At the DFT (r2SCAN) level, Rb2BiH (Pnma) shows a mass density of 4.11 g/cm^3 and a ΔE vs. competing phases of 4 meV per atom.
According to DFT (r2SCAN), CrB-type GaSc has a mass density of 4.78 g/cm^3, a ΔE vs. competing phases of -35 meV per atom, a cohesion energy of 4.12 eV/atom and an electronic density of states at the Fermi level N(E<sub>F</sub>) of 0.65 per eV per atom.
According to r2SCAN+rVV10, SnCSb (P-3m1) has a mass density of 5.94 g/cm^3, a cohesion energy of 4.60 eV/atom and an electronic density of states at the Fermi level N(E<sub>F</sub>) of 0.31 per eV per atom.
According to DFT (r2SCAN), Pt6ZnGa (Fm-3m) has a mass density of 18.14 g/cm^3, a ΔE vs. competing phases of 7 meV per atom and an electronic density of states at the Fermi level N(E<sub>F</sub>) of 0.76 per eV per atom.
According to DFT (r2SCAN), BaGe(BO3)2 (R-3) has a mass density of 4.63 g/cm^3, a ΔE vs. competing phases of 30 meV per atom and a cohesion energy of 6.11 eV/atom.
According to DFT (PBEsol), SnZrS<sub>2</sub> (#194) has a mass density of 4.96 g/cm^3 and an electronic density of states at the Fermi level N(E<sub>F</sub>) of 0.46 per eV per atom.
At the r2SCAN+rVV10 level, Sb<sub>2</sub>Si<sub>3</sub>O<sub>9</sub> (#176) shows a mass density of 4.18 g/cm^3, a ΔE vs. competing phases of -4 meV per atom and a cohesion energy of 5.75 eV/atom.
According to DFT (r2SCAN), Pb<sub>4</sub>MgLi<sub>3</sub> (#229) has a mass density of 7.81 g/cm^3, a ΔE vs. competing phases of 9 meV per atom, a cohesion energy of 2.47 eV/atom and an electronic density of states at the Fermi level N(E<sub>F</sub>) of 0.33 per eV per atom.
According to r2SCAN+rVV10, Pt2OCl2 (I41/amd) has a mass density of 7.79 g/cm^3 and a cohesion energy of 3.99 eV/atom.
At the DFT (r2SCAN) level, AlCoSi (#216) shows a mass density of 4.67 g/cm^3, a ΔE vs. competing phases of 106 meV per atom, a cohesion energy of 4.65 eV/atom and an electronic density of states at the Fermi level N(E<sub>F</sub>) of 0.62 per eV per atom.
At the r2SCAN+rVV10 level, NbSe<sub>2</sub>Cl<sub>2</sub> (#12) shows a mass density of 4.57 g/cm^3, a ΔE vs. competing phases of -8 meV per atom and a cohesion energy of 4.12 eV/atom.
According to r2SCAN+rVV10, Y<sub>2</sub>BaTe<sub>4</sub> (#62) has a mass density of 5.52 g/cm^3, a ΔE vs. competing phases of -42 meV per atom and a cohesion energy of 4.82 eV/atom.
According to DFT (r2SCAN), Tl2SnF6 (Fm-3m) has a mass density of 6.51 g/cm^3, a ΔE vs. competing phases of 32 meV per atom and a cohesion energy of 3.84 eV/atom.
At the r2SCAN+rVV10 level, Zr<sub>2</sub>PbTl<sub>2</sub>S<sub>4</sub> (#164) shows a mass density of 6.74 g/cm^3, a ΔE vs. competing phases of 66 meV per atom, a cohesion energy of 4.74 eV/atom and an electronic density of states at the Fermi level N(E<sub>F</sub>) of 0.52 per eV per atom.
According to DFT (r2SCAN), Zn<sub>2</sub>KSb<sub>2</sub> (#139) has a mass density of 4.95 g/cm^3, a ΔE vs. competing phases of 12 meV per atom, a cohesion energy of 2.11 eV/atom and an electronic density of states at the Fermi level N(E<sub>F</sub>) of 0.20 per eV per atom.
At the DFT (r2SCAN) level, orthorhombic lanthanum indate (#62) shows a mass density of 7.12 g/cm^3, a ΔE vs. competing phases of -31 meV per atom and a cohesion energy of 5.77 eV/atom.
At the r2SCAN+rVV10 level, Pb2SICl (Pnma) shows a mass density of 6.36 g/cm^3, a ΔE vs. competing phases of 27 meV per atom and a cohesion energy of 3.31 eV/atom.
At the DFT (r2SCAN) level, InCoNa<sub>2</sub>H<sub>6</sub> (#225) shows a mass density of 3.58 g/cm^3, a ΔE vs. competing phases of 109 meV per atom and a cohesion energy of 2.43 eV/atom.
At the DFT (r2SCAN) level, Fe<sub>5</sub>V<sub>3</sub>H (#123) shows a mass density of 7.12 g/cm^3, a ΔE vs. competing phases of 68 meV per atom, a cohesion energy of 4.49 eV/atom and an electronic density of states at the Fermi level N(E<sub>F</sub>) of 0.61 per eV per atom.
According to r2SCAN+rVV10, PbGeSe<sub>2</sub> (#166) has a mass density of 7.18 g/cm^3, a ΔE vs. competing phases of 68 meV per atom and a cohesion energy of 3.53 eV/atom.
According to r2SCAN+D4, RhTe<sub>6</sub>Cl<sub>3</sub> (#167) has a mass density of 5.52 g/cm^3 and a ΔE vs. competing phases of -21 meV per atom.
According to rev-vdW-DF2, ThSe<sub>2</sub> (thorium diselenide) (#85) has a mass density of 8.01 g/cm^3 and a ΔE vs. competing phases of 11 meV per atom. As measured, ThSe2 (Pnma) has a density of 8.5 g/cm³.
At the DFT (r2SCAN) level, L-antimony(III) oxyfluoride shows a mass density of 5.13 g/cm^3, a ΔE vs. competing phases of -8 meV per atom and a cohesion energy of 4.00 eV/atom.
According to rev-vdW-DF2, ZrPbI<sub>6</sub> (#146) has a mass density of 5.34 g/cm^3.